First-principles data

According to r2SCAN ΔSCF on r2SCAN+rVV10 geometries, a C atom (in C2H6GaO; bonded to 2 H, C and Ga) of the adsorbed product of the step O-GaEt2* + H2O → O-GaEt(OH)* + C2H6 (earlier: GaEt3 binds at O-H and loses Et as C2H6) on amorphous InGaZnO₄ with 6.9 OH groups/nm² (θ = 0.86 nm⁻²) (remark: not checked against measurements; one small patch, and a learned potential made the glass; the surface is metastable, as it has a lower form; the product may have lower forms) has a C 1s core-level shift vs. C bonded to 2 H, C and Ga in gas-phase GaEt3 of -0.68 eV and a ΔBE_initial(C 1s) vs C bonded to 2 H, C and Ga in gas-phase GaEt3 of 0.15 eV. At the RPBE//rev-vdW-DF2 level, the reaction Ir(cod)(Cp)* → Ir(Cp)* + cod* on Ir(211) precovered with 5.5 H per nm² (1.82 nm² cell, cod: 1,5-cyclooctadiene) (remark: the barrier may be far too high, as the path may not begin at the reactant's lowest pose; DFT didn't follow the whole path) shows an E_TS relative to the gas-phase reactant of 0.75 eV. At the RPBE ΔSCF on r2SCAN+rVV10 geometries level, a surface Co atom (bonded to 9 Co, and to Al of the adsorbate; level with the adsorbate-free surface's top heavy atom; one of 3 alike) beside the adsorbed product of the step AlMe* → Al* + Me* (earlier: AlMe3 monomer dissociates at its bond to Me, then the fragment gives Me to the face) on adsorbate-free Co (0001) facet (θ = 1.19 nm⁻²) (remark: its lab check passed, but had no case like this; its calibration, in a metal, may not carry over; the product may have lower forms; about the mean of a spin-split line) shows a BE(Co 2p3/2) relative to the Fermi edge with single-line experimental calibration of 778.21 eV. At the r2SCAN ΔSCF on HSE06 geometries level, an O atom (bonded to 1 O at 1.45 Å, 1 Zn at 2.06 Å and 2 In at 2.24 to 2.27 Å; 3.5 Å from the defect's centre; 5.2 Å into the amorphous InGaZn4O7 from the interface) at interstitial O (charge 0; 2.5 Å into the amorphous InGaZn4O7 from the interface) in a stack of amorphous InGaZn₄O₇ with an amorphous Al₂O₃ overlayer (remark: atoms' shifts narrowly missed their lab check; one small model of the interface; includes a wider rearrangement of the stack; atoms move off their sites) shows an O 1s chemical shift relative to the same atom in the absence of the defect of 2.89 eV. At the RPBE//r2SCAN+rVV10 level, the reaction O-H* + GeF4 → O-GeF3* + HF (first ligand exchange) on hydroxylated Al₂O₃(0001) of the α phase, with 15.3 bridging OH groups per nm² (in-plane supercell area of 1.37 nm²) (remark: r2SCAN+rVV10 missed its lab check on barriers) shows an E_a (largest rise from a local minimum to a saddle point) of 0.33 eV, an energy of the transition state with respect to the infinitely separated reactants of 0.11 eV and a reverse barrier from an intermediate of 0.24 eV. According to HSE06 on r2SCAN geometries, an O atom (bonded to 1 In and 2 Ga; 2.61 Å from the defect) at interstitial H (charge +1; as a hydroxyl; nearest metals Ga at 2.3 Å, In at 2.6 Å, In at 2.6 Å, Ga at 2.7 Å and Ga at 2.7 Å) in amorphous In-Ga oxide (In:Ga = 1:2) (remark: such values missed their lab check; a learned potential made the glass; the sign means little, as η is near 1) has a ¹⁷O quadrupolar coupling constant C_Q of -5.18 MHz. According to RPBE//rev-vdW-DF2, the elementary step SiH₃N(CH₃)₂* → SiH₂N(CH₃)₂* + H* on the EtCp-precovered (3.4 per nm²) Si-terminated CoSi₂(111) surface (in-plane cell area 1.49 nm²) (remark: the layer has a lower arrangement that the search missed; the barrier may be too high, as the path starts above the reactants' lowest state; the reactant is unbound in this method, so this means little) has an activation energy from the adsorbed reactant of 3.12 eV. According to RPBE//rev-vdW-DF2, the reaction Al(C2H5)2(hfac)* → Al(C2H5)(hfac)* + C2H5* on Al/Cu-terminated θ-CuAl2(101) (hfac: hexafluoroacetylacetonate) (remark: this method puts whole depositions too far uphill) has a reaction energy E_rxn, non-interacting separate adsorbates of -0.64 eV. According to optB88-vdW//rev-vdW-DF2, H₂O adsorbed on a (211) rhodium surface already carrying 1.7 ethylcyclopentadienyl ligands per square nanometer (in-plane cell area 1.78 nm²) (remark: the same calculation in rev-vdW-DF2 missed its lab check on clean surfaces; the clean surface's cell may differ in width) has a ΔE_ads relative to the clean surface (positive = weaker adsorption) of 0.03 eV. According to LAK with a full core hole on r2SCAN geometries, an O atom (neighbours In at 2.11 Å (which has 5 O), In at 2.14 Å (5 O), In at 2.33 Å (6 O), In at 2.39 Å (6 O); 2.53 Å from the defect) at an O vacancy (charge +2; the missing O was bonded to 3 In; nearest metals In at 2.3 Å, In at 2.3 Å, In at 2.6 Å, In at 3.0 Å and In at 3.5 Å) in amorphous In₂O₃ (remark: such values missed their lab check; a learned potential made the glass; includes a lasting rearrangement of the glass) has an O K-edge onset energy relative to that of the same atom in the defect-free cell of -0.70 eV and an O K-edge XANES centroid shift (same atom, with defect minus without) of 0.06 eV. According to DFT (r2SCAN), diffusion of Ni along the (101̄2)[12̄10] symmetric tilt GB in hcp Ru (remark: this method missed its lab check; may depend on the cell's width) has a nickel interstitial or interstitialcy migration barrier in the [101̄1̄] direction of 2.53 eV. At the HSE06 (relaxed in HSE06) level, F-doped amorphous In-Zn-O (one F_O, In:Zn = 1:1) (O site with Zn–O = 1.97 Å and In–O = 2.17, 2.17, 2.22 Å before defect formation) (remark: a learned potential made the glass; not checked against measurements; one site in one model) shows an O vacancy filling energy relative to ½F₂ (q = +2 empty, q = +1 filled, E_F at the CBM, negative if exothermic) of -4.88 eV. At the r2SCAN molecular dynamics level, one impact of a neutral 50 eV Ar atom on free monolayer of h-BN (incident at 75° from the normal, on a line that passes 1.94 Å from N at the top and 1.56 Å from B at the top, slab at 0 K, depths below the host's highest atom, negative above it) (remark: one trajectory, not a mean) shows a distance between the projectile and the closest atom at time 0.8 fs of 3.56 Å, a distance between the projectile and the closest atom at time 5 fs of 3.38 Å, a distance between the projectile and the closest atom at time 9.2 fs of 3.19 Å, a distance between the projectile and the closest atom at time 13.4 fs of 3.10 Å, a distance between the projectile and the closest atom at time 17.6 fs of 2.84 Å and a distance between the projectile and the closest atom at time 21.8 fs of 2.73 Å. At the PBEsol on r2SCAN+rVV10 geometries level, a rutile-based superlattice of TiO₂ and HfO₂ layered parallel to the (101) plane (stacking: 3/1 cation planes, applied stress: none, space group: P21/c, reference axes: ideal rutile cell) (remark: not checked against measurements; the rutile cell can't hold a distortion that may lower it) shows a ⟨Z*_aa⟩ of O of -2.96 e, an avg. O Born effective charge (BEC, bb component) of -3.03 e and a mean Z*_cc(O) of -3.58 e. According to r2SCAN+rVV10, AlMe2(OiPr) adsorbed on chlorinated monoclinic HfO2(-111), with 2.3 terminal Cl and 6.9 bridging Cl per nm² (intact molecule, surface coverage 0.76 nm^-2) has a length of the shortest adsorbate-to-surface Al-Cl bond of 2.46 Å, a largest-magnitude change in Al-O bond length on adsorption (signed) of 0.060 Å, a largest-magnitude change in Al-C bond length on adsorption (signed) of 0.022 Å and a largest-magnitude change in C-O bond length on adsorption (signed) of 0.010 Å. According to DFT (r2SCAN), an O atom (bonded to 2 In, 1 Ga and 1 Zn at 1.88 to 2.53 Å) in a-In–Ga–Zn–O with cation ratio In:Ga:Zn = 3:1:1 (pristine, quenched model 6) (remark: such values missed their lab check; a learned potential made the glass; the sign means little, as η is near 1) has a ¹⁷O quadrupolar coupling constant C_Q of 2.82 MHz and an electric-field-gradient (EFG) asymmetry η of 0.93.